First-principles data

We ran PBEsol on r2SCAN geometries on the recoil ejection of O from the surface of rearranged form of bare monoclinic HfO2(001) (kick 25° from the outward normal at a random open azimuth to the O atom, which has 2 O-Hf bonds to the surface and is outermost, 1.06 nm² cell at 0 K) (remark: not checked against measurements) and found that its frozen-atom removal energy (to take neutral O far away with every atom frozen) is 10.01 eV.

We ran r2SCAN+rVV10//rev-vdW-DF2 on Mo(PhEt)2 adsorbed on Mo(110) precovered with 4.6 O per nm² (1.75 nm² cell, PhEt: ethylbenzene) (remark: the same calculation in rev-vdW-DF2 missed its lab check on clean surfaces) and found that its adsorption energy (negative if bound) is -2.15 eV and its change in adsorption energy from the clean surface (positive if weaker) is 0.36 eV.

When an F atom (in F4S; bonded to S; F-S 1.62 Å) of reacted SF6 (split into F4S (on Co) and 2 × F (on Co)) on bare Co(0001) surface (1.19 nm⁻² coverage) is calculated with RPBE ΔSCF on r2SCAN+rVV10 geometries (remark: not checked against measurements; other products may be lower), the core-level F 1s binding-energy shift (relative to F bonded to S in gaseous SF6, after adding the adsorbate-free surface's work function) is -3.36 eV.

When fluorine incorporated in place of oxygen in an amorphous In-Ga-O network (In-to-Ga ratio of 2 to 1) (on O site, pre-defect bond distances to Ga/In/In = 1.84/2.11/2.20 Å) is calculated with DD-PBE0 (remark: a learned potential made the glass; not checked against measurements; one site in one model), the transition level below conduction band (+1/-1) is -0.64 eV.